DFT results

## In-Ga-Zn oxide (amorphous, 1:3:6 metal atomic ratio), Zn atom (bonded to 5 O; 2.47 Å from the defect) at interstitial H (charge +1; as a hydroxyl; nearest metals Zn at 2.4 Å, Zn at 2.4 Å, Zn at 2.5 Å, In at 2.8 Å and Ga at 2.8 Å)
r²SCAN results
remark: such values missed their lab check; a learned potential made the glass; includes a lasting rearrangement of the glass
⁶⁷Zn quadrupolar coupling constant C_Q: 21.3 MHz
EFG tensor asymmetry: 0.07